First-principles data

Crystal; Space group; Case; Method; Result
TiSnS4; P3m1; -1% isotropic strain within the (0001) plane; rVV10; "energy relative to the unstrained structure 2.098 meV/atom; average in-plane stress (σxx + σyy)/2 (tensile > 0) -1.560 GPa"
SrMg2Lu; P4/mmm; -; r²SCAN; "DOS within ~0.2 eV of EF 0.925 states/eV per atom; Drude ħω_p (rms average over x, y and z) 4.023 eV; ωp (basal plane) 4.427 eV; ħω_p,c 3.059 eV; ⟨ρλ⟩ (orientational average) 14.31 10⁻¹⁶ Ω m²; basal-plane ρλ 12.02 10⁻¹⁶ Ω m²"